At the DFT (r2SCAN) level, a (100) slab of orthorhombic Ge1 Hf1 O4 (space group Cmmm, orthorhombic) (t_film = 9.9 Å) shows a surface energy of 1.21 J/m². At the DFT (PBE) level, a (11-20) slab of trigonal Al1 In1 N4 Sc2 (space group P3m1, trigonal) (t_film = 8.7 Å) shows a mean distance to the nearest neighbour of 1.994 Å, a distance between the film's outermost nuclei of 7.227 Å and a shortest distance between two atoms of 1.808 Å. According to DFT (PBE), a (110) slab of fluorite-type NiSi2 (t_film = 11.5 Å) has a density of states within about 0.2 eV of the Fermi level of 0.252 states/eV per atom. At the DFT-LDA level, trigonal S2 Se2 Sn1 Zr1 (space group P3m1, trigonal) shows a theoretical widest gap near the Fermi level of 0.427 eV and a theoretical gap between filled and empty levels of 0.427 eV. At the vdW-DF level, a sheet of rhombohedral Nb1 S1 Se1 (space group R3m, rhombohedral) (4-layer stack) shows a theoretical band gap of 0.00 eV. At the DFT (r2SCAN) level, trigonal La2 Lu1 O6 Sc1 (space group P3m1, trigonal) shows an energy of formation of -3.64 eV per atom. At the DFT (PBE) level, orthorhombic Cl8 Li5 Mn1 Na1 (space group Immm, orthorhombic) shows a net moment of 0.33 μB per atom. At the r2SCAN+rVV10 level, a sheet of Sn2PtS3Se3 (space group Cm) (2 layers) (remark: doubtful) shows an electron affinity of 4.72 eV. According to DFT (PBEsol), a (010) slab of orthorhombic Al1 As2 Ga1 (space group Pmc2_1, orthorhombic) (t_film = 20.8 Å) has a mean distance to the nearest neighbour of 2.444 Å, a distance between the film's outermost nuclei of 19.05 Å and a shortest distance between two atoms of 2.375 Å. Experiment gives ZrN (Fm-3m) a formation enthalpy of -365.5 kJ/mol, or -1.894 eV/atom (298 K). At the DFT (PBEsol) level, ZrN (space group P63/mmc) shows an energy of formation of -1.60 eV per atom. At the DFT-LDA level, a (11-20) slab of rhombohedral Al1 Ga1 O3 (space group R-3, rhombohedral) (t_film = 4.9 Å) shows an ionization potential of 7.13 eV. At the DFT (PBE) level, a (001) slab of Ge (10.0-Å-thick slab passivated with hydrogen) shows a theoretical band gap of 1.09 eV. At the CHGNet 0.3.0 (machine-learned potential) level, a (010) slab of orthorhombic Al1 Nb1 O4 (space group Cmmm, orthorhombic) (t_film = 12.9 Å) shows a surface energy of 0.36 J/m². According to PET-OMat-S (machine-learned potential), tetragonal Co1 Ru1 Si2 (space group P4/mmm, tetragonal) has a shear modulus (Hill average) of 91.93 GPa, a Young's modulus (Hill average) of 242.4 GPa, an elastic constant C11 of 349.5 GPa, an elastic constant C12 of 171.3 GPa, an elastic constant C13 of 147.3 GPa and an elastic constant C33 of 374.2 GPa. According to PBE+D4, a (110) slab of rock salt LuSe (t_film = 8.0 Å) has a work function of 3.34 eV. At the DFT (PBEsol) level, tetragonal Ag1 Al2 Ni1 Ru1 (space group I4mm, tetragonal) shows an energy of formation of -0.43 eV per atom. According to PBE+D3(BJ), O1-NiO2 (space group P-3m1, trigonal) has a mean electron mass of 0.81 electron masses. At the DFT (PBEsol) level, a (010) film of Pd3P (about 7 Å thick, with Au for the outermost Pd) shows a density of states within about 0.2 eV of the Fermi level of 0.377 states/eV per atom. At the PET-OMAD-S+D3(BJ) (machine-learned potential) level, monoclinic Bi8 Se1 Te5 (space group P2/m, monoclinic) shows an elastic Debye temperature of 143.3 K. At the DFT (r2SCAN) level, monoclinic Hf1 N6 Ti4 Zr1 (space group Pm, monoclinic) (remark: doubtful: it includes the strain energy of another functional's geometry) shows an energy of formation of -1.93 eV per atom. At the DFT (PBE) level, CoPtNiAl3 (space group C2/m) shows a net moment of 0.09 μB per atom. At the LAK level, neutral antisite tungsten on the silicon sublattice in hexagonal C2 Si1 W1 (space group P6_3mc, hexagonal) (32 atoms/cell) shows a density of states within about 0.4 eV of the Fermi level of 0.359 states/eV per atom. At the DFT (r2SCAN) level, SnGe2N4 (space group P21/m) shows a theoretical band gap of 1.62 eV. As measured, SiO2 (phase not stated) has a band gap of 9.0 eV (indirect). According to hybrid DFT (HSE06), high quartz (SiO2) has a theoretical band gap of 7.36 eV. At the SevenNet-l3i5 (machine-learned potential) level, a neutral O vacancy (4-fold site) in monoclinic HfO2 (space group P21/c) (24-atom cell, O-rich) shows a defect formation energy of 7.08 eV. According to DFT (PBEsol), the (001) surface of YTaO4 (space group P21) (5.3 Å film) has an electron affinity of 1.12 eV. At the DFT (PBEsol) level, a (11-20) slab of hexagonal Co1 Mn1 (space group P-6m2, hexagonal) (t_film = 8.5 Å) (remark: doubtful) shows a density of states within about 0.2 eV of the Fermi level of 1.946 states/eV per atom. At the DFT (PBE) level, a neutral vacancy on the gold sublattice (10-fold site) in monoclinic Au3 Ga8 Sc3 (space group C2/m, monoclinic) (28-atom simulation cell, with respect to the elemental phases) shows a defect formation energy of 0.33 eV. According to DFT-LDA, trigonal Bi2 K2 S6 Sn1 (space group P-31m, trigonal) has a volume of 26.3 Å³ per atom. According to r2SCAN+D3(BJ), a sheet of orthorhombic Mo1 Se1 Te1 (space group Pnma, orthorhombic) (3-layer stack) has an electron affinity of 3.92 eV. In the lab, Mg0.5Zn0.5O (alloy) shows a band gap of 4.5 eV (film, metastable solid solution). According to HSE06@PBE, a (100) slab of orthorhombic Mg1 O2 Zn1 (space group Pmn2_1, orthorhombic) (t_film = 6.5 Å) has a theoretical band gap of 3.99 eV. According to PW91, the (010) surface of Au2Ag (space group Immm) (10.2 Å film) has a density of states within about 0.2 eV of the Fermi level of 0.272 states/eV per atom.